formula	case	theory	remark	thermochemical threshold at 0 K [eV]
gas-phase dissociative electron attachment e⁻ + Te(SiMe3)F → Te(SiMe3) + F⁻	-	PBE0-D3(BJ)//ωB97X-D3(BJ)	not checked against measurements	0.10
dissociative attachment process e + OsF5 → F + OsF4⁻ in the gas phase	-	PBE0-D3(BJ)//ωB97X-D3(BJ)	not checked against measurements	-0.70
the gas-phase dissociative electron attachment e⁻ + tmeda → (CH3)2NCHCH2N(CH3)2⁻ + H	parent molecule: tetramethylethylenediamine	PBE0-D3(BJ)//ωB97X-D3(BJ)	not checked against measurements	3.80
electron-induced heterolytic cleavage RuFCl → RuCl⁺ + F⁻ in the gas phase	-	ωB97M-V//ωB97X-D3(BJ)	not checked against measurements	9.69
the gas-phase dissociative ionization e⁻ + SiMe3(NiPr2) → SiMe2(NiPr2) + CH3⁺ + 2 e⁻	-	r2SCAN-D4//ωB97X-D3(BJ)	not checked against measurements	13.66
gas-phase reaction e + ScI2 → ScI + I⁺ + 2e	-	r2SCAN-D4//ωB97X-D3(BJ)	not checked against measurements; includes a large, rough spin-orbit shift; a ground state's spin is unsure	13.91
the gas-phase dissociative electron attachment e⁻ + CH3OO → OCH3 + O⁻	parent molecule: methylperoxyl radical	r2SCAN-D4//ωB97X-D3(BJ)	not checked against measurements	1.18
gas-phase reaction e + GeHFCl2 → GeHCl2 + F⁺ + 2e	-	B2GP-PLYP-D3(BJ)//ωB97X-D3(BJ)	not checked against measurements	22.64
gas-phase ion-pair formation e⁻ + HfCl(OEt) → Hf(OEt)⁺ + Cl⁻ + e⁻	-	CCSD(T)//ωB97X-D3(BJ)	not checked against measurements; the spin-orbit correction may lower a closed shell slightly too much; spin-contaminated	7.77
polar dissociation of an isolated Ga(SiH3)2 molecule to Ga(SiH3)⁺ and SiH3⁻ by electron impact	-	PBE0-D3(BJ)//ωB97X-D3(BJ)	not checked against measurements	7.54
the gas-phase dissociative electron attachment e⁻ + NbO(OMe) → NbO + OCH3⁻	-	ωB97M-V//ωB97X-D3(BJ)	not checked against measurements	2.71
gas-phase dissociative electron attachment e⁻ + Al(NMe2) → Al + NMe2⁻	-	B2GP-PLYP-D3(BJ)//ωB97X-D3(BJ)	not checked against measurements	3.31